{"formula": "free-standing (001) slab of monoclinic (P21/c) HfO2 with 2 cation layers", "case": "H2O uptake: 2 per 26 Å² per face", "xc": "HSE06 on r2SCAN+rVV10 geometries", "remark": "not checked against measurements", "energy with respect to the bulk monoclinic (P21/c) phase and isolated H2O at 0 K [meV per cation]": 28.3}
{"formula": "slab model of the antipolar orthorhombic Pbca ZrO2 (201) surface (free-standing, 8 cation layers)", "case": "indices for (a, b, c) = (10.1, 5.3, 5.1) Å, 3 H2O(ads) per 75 Å² on each side", "xc": "LDA on r2SCAN+rVV10 geometries", "remark": "not checked against measurements", "energy with respect to the bulk monoclinic (P21/c) phase and isolated H2O at 0 K [meV per cation]": 144.6, "energy of the uncleaved crystal above the bulk monoclinic phase (space group P21/c) [meV per cation]": 26.4}
{"formula": "substrate-free Hf0.5Zr0.5O2 film 6 cation layers thick, cut parallel to the (010) plane of the non-polar Pbcn crystal", "case": "Miller indices referred to a 4.9 × 5.7 × 5.2 Å cell, alternating Hf and Zr planes, 2 H2O adsorbed per 26 Å² cell on each surface", "xc": "one-shot HSE06 on r2SCAN+rVV10 orbitals and geometries", "remark": "not checked against measurements; it may have no barrier to the lower form; only metastable", "energy with respect to the bulk monoclinic (P21/c) phase and isolated H2O at 0 K [meV per cation]": 78.1}